Calculated properties

compound; symmetry; case; expt.; method; remark; result
tetragonal TiNbMo6; P4/mmm; -; -; r²SCAN; -; average volume per atom 15.8 Å³/atom
tetragonal ZrNi6Al; P4/mmm; P = 16 GPa; -; TM; -; density of states within about 0.2 eV of the Fermi energy 0.665 states/eV per atom
monoclinic Rb3AlGa2O6; C2/m; -; -; GGA-PBEsol; -; E_f -1.87 eV per atom
tetragonal Pb2SSe; I41/amd; -; -; HSE; without LO-TO splitting; highest optical phonon frequency at Γ 175 cm-1
tetragonal Pd5ZnAs; P4/mmm; lattice parameters set to Pd5ZnP values; -; r²SCAN+D3(BJ)-ATM; -; density of states within about 0.2 eV of the Fermi energy 0.338 states/eV per atom
hexagonal SrAu5; P6/mmm; lattice parameters set to SrPt5 values; -; PET-OMat-S (machine-learned potential); without LO-TO splitting; highest optical phonon frequency at Γ 223 cm-1
tetragonal ZrO2; -; -1% [001] uniaxial strain; unstrained ZrO2 (tetragonal, P42/nmc): band gap 5.8 eV; HSE; -; calculated VBM–CBM gap 5.64 eV
orthorhombic VIr; -; uniaxial ε_[010] = +2.4%, ε_⊥ = 0; -; GGA-PBEsol; -; "density of states within about 0.2 eV of the Fermi energy 0.728 states/eV per atom; average band velocity magnitude at E_F 2.608 10⁵ m/s; energy difference ΔE with respect to the unstrained lattice 10.11 meV atom⁻¹; uniaxial stress (tension positive) 9.792 GPa"